Simulation summary

a single Ga adatom on Si(111), with one F on each top Si atom
functional: rev-vdW-DF2
remark: the same calculation in r2SCAN+rVV10 missed its lab check on barriers; an idealized termination
lowest hopping diffusion barrier: 0.095 eV

IrO₂ (P4₂/mnm), rutile-type structure, shear on (110) along [001], other stresses relaxed
functional: r2SCAN
stiffness of the softest long-wavelength acoustic mode at a shear strain of 21%: 31.3 GPa
stiffness of the softest long-wavelength acoustic mode at a shear strain of 28%: 8.0 GPa

α-Al2O3 (R-3c), Mg on Al's site next to Zn on Al's site, charge -1, spin 1/2, about C1 symmetry, nucleus: O with 3 Al at 1.83 to 1.96 Å and 1 Zn at 2.12 Å, 2.52 Å from the atom with the most spin
functional: r2SCAN on HSE06 geometries
remark: HSE06, which gave the structure, may spread the hole too far; in a test radical the isotropic part was over 25% off the all-electron value
Fermi contact hyperfine coupling a_iso of ¹⁷O: -12.3 MHz
¹⁷O dipolar hyperfine coupling T (A∥ = a_iso + 2T): -14.3 MHz

Ti₂N (P4₂/mnm), solute Sc atoms, chemical potentials bounded by the elemental phases or spontaneous vacancy formation, competing compounds not considered
functional: optB86b-vdW on r2SCAN geometries
remark: the same calculation in r2SCAN missed its lab check
equilibrium activation energy for diffusion by the Ti vacancy mechanism, relative to its most stable site (Ti-rich limit): 6.13 eV
activation energy for Ti-vacancy-mediated diffusion at equilibrium under N-rich conditions, referenced to the most stable site: 3.96 eV